Within HSE06+D3, monoclinic Rb4BiBr3 (rubidium bismuth bromide) (space group P2_1/m, No. 11) is found to have a net magnetization of 0.00 μB per atom.

orthorhombic KBiThS4 (potassium bismuth thorium sulfide) (space group Cmc2_1, No. 36) was studied in r2SCAN+rVV10, where its net magnetization equals 0.00 μB per atom.

tetragonal CsTl2NbSe4 (cesium thallium niobium selenide) (space group I-42m, No. 121) was studied in r2SCAN+rVV10, where its net magnetization equals 0.00 μB per atom.

Within r2SCAN, orthorhombic Tl2Pd3Se4 (thallium palladium selenide) (space group Fmmm, No. 69) is found to have a net magnetization of 0.00 μB per atom.